Calculated properties

trigonal Ga₂NiRh₃ (space group P3̄m1), shear strain of +1.5% between the [0001] and [112̄0] directions by DFT-r2SCAN → DOS near E_F (about ±0.2 eV) 0.496 states/eV per atom, max. atomic spin moment m_s 1.042 Bohr magnetons, ΔE vs. the undeformed cell 0.813 meV atom⁻¹, shear stress τ 1.273 GPa